{"compound": "W₃Si₄", "space_group": "I4/mmm", "method": "HSE06", "bulk modulus [GPa]": 255}
{"compound": "La2AlInO6", "space_group": "P21/c", "method": "PBEsol", "bulk modulus [GPa]": 168}
{"compound": "Ni₇Al", "space_group": "I4/mmm", "method": "EAM (force field)", "bulk modulus [GPa]": 177}
{"compound": "In3Al4As7", "space_group": "R3m", "method": "PET-OMat-S (machine-learned potential)", "bulk modulus [GPa]": 58}
{"compound": "Ti₆PdSn", "space_group": "Pm3̄", "method": "PBEsol", "bulk modulus [GPa]": 135}
{"compound": "BaCa2PAs", "space_group": "P4mm", "method": "PBEsol", "bulk modulus [GPa]": 30}
{"compound": "Pt₂Zn₂Si", "space_group": "P3̄m1", "method": "SevenNet-0 (machine-learned potential)", "bulk modulus [GPa]": 150}
{"compound": "MgHgSiGeAs4", "space_group": "I-4", "method": "PET-OMat-S (machine-learned potential)", "bulk modulus [GPa]": 54}
{"compound": "Zr₃Ir₂AgAl₃", "space_group": "P6̄2m", "method": "PBEsol", "bulk modulus [GPa]": 159}
{"compound": "TaRhCu₂", "space_group": "I4/mmm", "method": "PET-MAD-S 1.6 (machine-learned potential)", "bulk modulus [GPa]": 197}
{"compound": "In₄S₃", "space_group": "R3̄m", "method": "PET-MAD-S 1.6 (machine-learned potential)", "bulk modulus [GPa]": 41}
{"compound": "WNi₃Cd₂", "space_group": "P4/mmm", "method": "SevenNet-0 (machine-learned potential)", "bulk modulus [GPa]": 140}
{"compound": "NiAuTe", "space_group": "F-43m", "method": "PET-OMat-S (machine-learned potential)", "bulk modulus [GPa]": 97}
{"compound": "ScAlN₂", "space_group": "Cmmm", "method": "r²SCAN", "bulk modulus [GPa]": 231}
{"compound": "Cr₅Pb", "space_group": "Cmmm", "method": "r²SCAN", "remark": "doubtful: it relaxed to a cell whose proportions differ from the given one's by over 8%", "bulk modulus [GPa]": 76}
{"compound": "Hg₃MgSeTe₃", "space_group": "Pmm2", "method": "PBEsol", "bulk modulus [GPa]": 42}